* MgRh2BiO6 (space group R3, #146): HSEsol (remark: doubtful: the average over energy may be far from the value at the Fermi level itself, and can even change the other way) density of states within about 0.4 eV of the Fermi energy 0.240 states/eV per atom
* Zr2TiMoC4 (space group P-1, #2): r2SCAN+SOC density of states within about 0.4 eV of the Fermi energy 0.324 states/eV per atom
* HfWN (space group P3m1): GGA-PBEsol density of states within about 0.4 eV of the Fermi energy 0.352 states/eV per atom
* Ni4Si (space group I4/m, #87): HSE density of states within about 0.4 eV of the Fermi energy 0.631 states/eV per atom
* delta-tungsten mononitride (space group P-6m2, #187), substitutional lanthanum impurity at the tungsten site (La(W)), dopant: La, 5.56%: HSE density of states within about 0.4 eV of the Fermi energy 0.160 states/eV per atom
* HfZr3Bi4 (space group Pmmn), neutral Zr vacancy (next to 6 Bi, 1 Hf and 3 Zr), 32-atom cell: r²SCAN density of states within about 0.4 eV of the Fermi energy 0.574 states/eV per atom
* HfTi3Zn8 (space group P3m1), neutral Ti vacancy (next to 3 Hf, 1 Ti and 12 Zn), 36-atom cell: GGA-PBEsol density of states within about 0.4 eV of the Fermi energy 0.724 states/eV per atom, spin polarisation near the Fermi level -9.66 %, net μ_spin per cell 10.02 μB, largest atomic spin magnetic moment 1.005 μB
* Ti7NbN8 (space group R-3m), H substituting for N (site 2 of 4), 12.5% H: HSE density of states within about 0.4 eV of the Fermi energy 0.305 states/eV per atom
* Ba4Ni (space group Fdd2, #43), neutral nickel monovacancy (V(Ni)), 30 atoms per supercell: r2SCAN+rVV10 density of states within about 0.4 eV of the Fermi energy 1.032 states/eV per atom
* Sc4FeCo3 (space group I4/mmm, #139), substitutional gallium impurity at the cobalt site (Ga(Co)) (site 1 of 2), substituted fraction x = 1/12: GGA-PBEsol density of states within about 0.4 eV of the Fermi energy 0.722 states/eV per atom
* YCoAl5 (space group P4/mmm, #123), neutral aluminum antisite on the cobalt site (Al(Co)), 28 atoms per supercell: GGA-PBEsol density of states within about 0.4 eV of the Fermi energy 0.339 states/eV per atom
* niobium hemicarbide (space group P-3m1, #164), substitutional tin impurity at the niobium site (Sn(Nb)), substituted fraction x = 1/18: SG4 density of states within about 0.4 eV of the Fermi energy 0.453 states/eV per atom